Formula	Case	Method	Remark	Energy of the transition state with respect to the neutral dangling bond plus free NH₃ [eV]	Energy change from the isolated neutral dangling bond and gaseous NH₃ to the final state [eV]
Ge dangling bond back-bonded to two Ge and one O near the SiO₂/Ge(001) interface	0.6 Å into the Ge from interface 1, total charge 0, reaction: Ge• + NH3 → Ge-NH2 + H	r²SCAN	one path at one site in one model; the bonds that change differ from those named; the released atom ends up bonded, not free; not checked against measurements	1.54	1.17